| crystal | space group | system | theory | remark | result |
|---|---|---|---|---|---|
| rhombohedral yttrium oxyfluoride | - | C substitutional on O, in the growth that favours it most, with chemical potentials relative to the elements of -0.14 eV for C and -5.94 eV for O | r2SCAN with HSE06 band edges | an unsure finite-size correction; not checked against measurements | defect formation energy at the valence band maximum (q = +6) -12.00 eV; defect formation energy at the valence band maximum (q = +4) -8.07 eV |
| α-silicon nitride | - | interstitial Pd, with the pure elements as reservoirs | hybrid DFT (HSE06) | a lower state may be missing; a hybrid suits this metal reservoir poorly; not checked against measurements | defect formation energy at the valence band maximum (q = -4) 24.74 eV |
| α-germanium selenide | No. 62 | interstitial Ru, in the growth that favours it most, with chemical potentials relative to the elements of -0.87 eV for Ru | r2SCAN+rVV10 with HSE06 band edges | a lower state may be missing; not checked against measurements | defect formation energy at the valence band maximum (q = +2) 1.12 eV; defect formation energy at the valence band maximum (q = +1) 1.65 eV; defect formation energy at the valence band maximum (q = 0) 2.17 eV; defect formation energy at the valence band maximum (q = -1) 2.94 eV; defect formation energy at the valence band maximum (q = -2) 3.79 eV; energy of defect formation with the Fermi level at the gap centre 2.17 eV |
| cubic perovskite STO | - | interstitial H, in the growth that favours it most, with chemical potentials relative to the elements of -0.71 eV for H | r2SCAN with HSE06 band edges | a lower state may be missing; not checked against measurements | defect formation energy at the valence band maximum (q = +1) -1.34 eV; energy of defect formation with the Fermi level at the gap centre 0.32 eV |
| Ge1 Si3 | No. 115 | P substitutional on Si, an ordered alloy, on the 1c site with 4 Si neighbours at a mean 2.36 Å, in the growth that favours it most, with chemical potentials relative to the elements of -0.36 eV for P and 0 eV for Si | r2SCAN with HSE06 band edges | not checked against measurements | defect formation energy at the valence band maximum (q = +1) -0.14 eV; energy of defect formation with the Fermi level at the gap centre 0.32 eV |
| α-tin monoxide | - | Au substitutional on Sn, in the growth that favours it most, with chemical potentials relative to the elements of -0.32 eV for Au and 0 eV for Sn | r2SCAN+rVV10 with HSE06 band edges | an unsure finite-size correction; not converged with the cell's size; not checked against measurements | defect formation energy at the valence band maximum (q = -1) 3.07 eV; defect formation energy at the valence band maximum (q = -2) 3.26 eV; energy of defect formation with the Fermi level at the gap centre 2.93 eV |
| h-BN | P63/mmc | interstitial As, in the growth that favours it most, with chemical potentials relative to the elements of 0 eV for As | r2SCAN+rVV10 with HSE06 band edges | a lower state may be missing; not checked against measurements | defect formation energy at the valence band maximum (q = +1) 3.56 eV; defect formation energy at the valence band maximum (q = 0) 5.80 eV; defect formation energy at the valence band maximum (q = -1) 9.05 eV; defect formation energy at the valence band maximum (q = -2) 14.08 eV; energy of defect formation with the Fermi level at the gap centre 5.80 eV |
| cubic zinc selenide | - | Sn substitutional on Se, in the growth that favours it most, with chemical potentials relative to the elements of 0 eV for Sn and -1.7 eV for Se | r2SCAN with HSE06 band edges | an unsure finite-size correction; not checked against measurements | defect formation energy at the valence band maximum (q = +4) 0.48 eV; defect formation energy at the valence band maximum (q = +3) 0.79 eV |
| alpha-gallium(III) oxide | No. 167 | Cl substitutional on O, in the growth that favours it most, with chemical potentials relative to the elements of -1.77 eV for Cl and -3.34 eV for O | r2SCAN with HSE06 band edges | not converged with the cell's size; not checked against measurements | defect formation energy at the valence band maximum (q = +1) -0.76 eV; energy of defect formation with the Fermi level at the gap centre 1.56 eV |
| 4H-silicon carbide | - | La substitutional on Si, on the 2a site with 4 C neighbours at a mean 1.88 Å, in the growth that favours it most, with chemical potentials relative to the elements of -1.03 eV for La and -0.58 eV for Si | r2SCAN with HSE06 band edges | not converged with the cell's size; the defect may not keep this charge in a larger cell; an unsure finite-size correction; not checked against measurements | defect formation energy at the valence band maximum (q = +3) 5.40 eV |
| sinoite (disilicon dinitride oxide) | - | interstitial Mo, in the growth that favours it most, with chemical potentials relative to the elements of 0 eV for Mo | r2SCAN with HSE06 band edges | a lower state may be missing; an unsure finite-size correction; not checked against measurements | defect formation energy at the valence band maximum (q = +4) -0.40 eV; defect formation energy at the valence band maximum (q = +3) -1.16 eV; defect formation energy at the valence band maximum (q = +2) -0.25 eV; defect formation energy at the valence band maximum (q = -3) 21.82 eV; defect formation energy at the valence band maximum (q = -4) 28.49 eV |
| silicon-I | - | interstitial Mg, in the growth that favours it most, with chemical potentials relative to the elements of -0.31 eV for Mg | r2SCAN with HSE06 band edges + a hydrogenic model with r2SCAN's band mass | a lower state may be missing; not checked against measurements | defect formation energy at the valence band maximum (q = +1) 2.09 eV; defect formation energy at the valence band maximum (q = 0) 3.20 eV |
| hexagonal lanthana | No. 164 | interstitial Na, in the growth that favours it most, with chemical potentials relative to the elements of 0 eV for Na | r2SCAN with HSE06 band edges | a lower state may be missing; not checked against measurements | defect formation energy at the valence band maximum (q = +1) -2.06 eV; energy of defect formation with the Fermi level at the gap centre 0.58 eV |
| Al7 Ga1 N8 | No. 8 | interstitial Ti, an ordered alloy, in the growth that favours it most, with chemical potentials relative to the elements of -2.6 eV for Ti | r2SCAN with HSE06 band edges | a lower state may be missing; not checked against measurements | defect formation energy at the valence band maximum (q = +2) 2.72 eV; defect formation energy at the valence band maximum (q = +1) 6.42 eV; defect formation energy at the valence band maximum (q = 0) 10.46 eV; defect formation energy at the valence band maximum (q = -1) 15.14 eV; defect formation energy at the valence band maximum (q = -2) 19.96 eV; defect formation energy at the valence band maximum (q = -3) 25.96 eV |
| wurtzite ZnO | P63mc | interstitial Mg, in the growth that favours it most, with chemical potentials relative to the elements of -2.66 eV for Mg | r2SCAN with HSE06 band edges + a hydrogenic model with r2SCAN's band mass | a lower state may be missing; not checked against measurements | defect formation energy at the valence band maximum (q = +1) 0.63 eV; defect formation energy at the valence band maximum (q = 0) 3.14 eV |
| germanium-I | - | Br at a substitutional site, in the growth that favours it most, with chemical potentials relative to the elements of -1.08 eV for Br and 0 eV for Ge | r2SCAN with HSE06 band edges | an unsure finite-size correction; not checked against measurements | defect formation energy at the valence band maximum (q = +2) 3.45 eV; defect formation energy at the valence band maximum (q = +1) 3.49 eV; defect formation energy at the valence band maximum (q = 0) 3.90 eV; energy of defect formation with the Fermi level at the gap centre 3.87 eV |